Calculated properties

[r2SCAN] BiLiO6SnTi (#146), (1,1) superlattice: energy of formation = -2.16 eV per atom